First-principles data

Within PBE0-D3(BJ)//ωB97X-D3(BJ), the gas-phase reaction Mo(CO)5 + SiH(OSiH3)3 → MoH(Si(OSiH3)3)(CO)5 (second reactant: a molecular model of a hydride; surface modeled: silica) (remark: not checked against measurements; the saddle lies below the product; a lower saddle may exist; part of the path wasn't followed, so the barrier may be higher) is found to have a transition-state enthalpy at 298 K (relative to the separated reactants, singlet path) of -83.6 kJ/mol.

the gas-phase protolysis Mo((CH3)3CN)2Cl2 + N2H4 → Mo((CH3)3CN)2(NH2NH)Cl + HCl was studied in PW6B95-D3(BJ)//ωB97X-D3(BJ) (remark: the same calculation in ωB97M-V missed its lab check on activation energies), where its transition-state enthalpy at 298 K (relative to the separated reactants, singlet path, step 1 of 2) equals 2.3 kJ/mol.

Within r²SCAN-D4//ωB97X-D3(BJ), the gas-phase formation of Co(C2H5)(CO)3 and Al(CH2CHCH2)(C2H5)2 from Co(CH2CHCH2)(CO)3 and Al(C2H5)3 via ligand exchange (remark: not checked against measurements; a lower saddle may exist) is found to have a transition-state enthalpy at 298 K (relative to the separated reactants, singlet path, step 1 of 2) of 67.3 kJ/mol.

Within CCSD(T)//ωB97X-D3(BJ), the silylation channel of the gas-phase Pt(CH3)2(CO)2 + Si2H6 reaction leading to Pt(SiH3)(CH3)(CO)2 + SiH3CH3 (remark: not checked against measurements; a far lower saddle may exist; its basis overbinds saddles with such heavy atoms, so the barrier is probably too low) is found to have a transition-state enthalpy at 298 K (relative to the separated reactants, singlet path, step 2 of 2) of 89.0 kJ/mol.

the gas-phase reaction RuCp2 + Si(NH2)(OSiH3)3 → Ru(NH2)Cp + Si(OSiH3)3(cyclo[CHCHCHCHCH]) (second reactant: a molecular model of an amino group on oxide; surface modeled: silicon oxynitride) was studied in PBE0-D3(BJ)//ωB97X-D3(BJ) (remark: not checked against measurements; another of the model's groups binds in the highest saddle, which may lie too low), where its transition-state enthalpy at 298 K (relative to the separated reactants, singlet path, step 2 of 2) equals 241.9 kJ/mol.

the gas-phase protolysis Pt(CH3)2(cod) + PH3 → Pt(CH3)(PH2)(cod) + CH4 (cod: 1,5-cyclooctadiene) was studied in r²SCAN-D4//ωB97X-D3(BJ) (remark: the same calculation in ωB97M-V missed its lab check on activation energies), where its transition-state enthalpy at 298 K (relative to the separated reactants, singlet path, step 1 of 2) equals 77.9 kJ/mol.

the gas-phase ligand exchange MoBr4 + SiH2Cl2 → MoHBr3 + SiHBrCl2 was studied in ωB97M-V//ωB97X-D3(BJ) (remark: not checked against measurements; part of the path wasn't followed, so the barrier may be higher), where its transition-state enthalpy at 298 K (relative to the separated reactants, triplet path) equals 90.8 kJ/mol.

the gas-phase oxidative addition Ru(acac)2(CO) + HI → RuH(acac)2I(CO) (acac: acetylacetonate) was studied in r²SCAN-D4//ωB97X-D3(BJ) (remark: the same calculation in ωB97M-V missed its lab check on activation energies), where its transition-state enthalpy at 298 K (relative to the separated reactants, singlet path, step 2 of 2) equals -11.7 kJ/mol.